Calculated properties

Within r²SCAN, NiPtZn2 in Pmmn is found to have a real part of the dielectric constant at a wavelength of 633 nm of -3.2 and an optical dielectric constant (imaginary part, 633 nm) of 18.